DFT results

formula  system  theory  remark  result
hydrogen at an interstitial site near the junction of orthorhombic-phase Hf0.5Zr0.5O2(100) and amorphous SiO2  0.9 Å into the amorphous SiO2 from interface 1, bonded to 1 O at charge +1, bonded to 1 Si at charge -1, Fermi level at the VBM of orthorhombic Hf0.5Zr0.5O2, against H2 molecules  HSE06  one site in one model; not checked against measurements  formation energy (q = +1) -3.75 eV; formation energy (q = -1) 4.33 eV
bare Ru(0001) slab  F atom (bonded to C, and to Ru of the surface; F-C 1.41 Å, F-surface Ru 2.41 Å) of intact adsorbed hexafluorobutadiene, coverage 0.99 per nm²  r²SCAN ΔSCF on r²SCAN+rVV10 geometries  its lab check passed, but had no case like this  binding energy of the F 1s photoemission line (zero at the Fermi level, calibrated using one measured line) 685.78 eV
substitutional Cl on the O site in amorphous In-Ga-O (In:Ga = 1:1)  mean over sites, Fermi level at the conduction band minimum, against ½Cl2 and ½O2  r²SCAN  a learned potential made the glass; not checked against measurements  defect formation energy, q = +1 1.90 eV
Xe–Os pair (neutral atoms, isolated)  lowest electronic state found  scalar-relativistic r²SCAN  -  E(HOMO) at a distance of 2.6 Å -4.34 eV; E(HOMO) at a distance of 2.8 Å -4.33 eV; E(HOMO) at a distance of 3 Å -4.42 eV; E(HOMO) at a distance of 3.25 Å -4.57 eV
Langmuir–Hinshelwood step SiH4* + Cl* → SiH3* + HCl* on the (111) surface of Rh precovered with 6.0 Cl per nm²  1.01 nm² cell  harmonic transition-state theory on RPBE//rev-vdW-DF2  a bond is so stretched that an adsorbate may be little more than its pieces; an adsorbed state may be short-lived  log10 of the site-normalized backward rate constant in s⁻¹ at unit coverages, 300 °C 6.8
H-passivated 4H-SiC(000-1)  reaction H(g) + H* → H2(g) (abstraction by a radical) at a surface C atom, 0.98 nm² cell  ωB97M-V//r²SCAN+rVV10 with a CCSD(T) cluster correction  r2SCAN+rVV10 missed its lab check on barriers  activation barrier relative to the adsorbed state 0.26 eV; TS energy vs. separated reactants 0.30 eV; reverse reaction barrier relative to the adsorbed product state 0.45 eV; ΔE‡_overall, largest rise from any state to a subsequent one, desorption step included 0.30 eV
H-covered Si(001)-2×1 with unrebonded SB steps  reaction GeH2(g) + H* → GeH3* (insertion in a surface bond) at a surface Si atom at a step's edge, 4.73 nm² cell  rev-vdW-DF2//r²SCAN+rVV10  not checked against measurements  ΔE_ads before reaction (negative if bound) -0.86 eV; E(product) − E(separated reactants) -1.82 eV
TiCl2 on the γ-TiAl(110) surface terminated by Al  -  optB88-vdW//rev-vdW-DF2  the same calculation in rev-vdW-DF2 missed its lab check  ΔEf (vs. Ti(s), HCl(g), H2(g)) -3.93 eV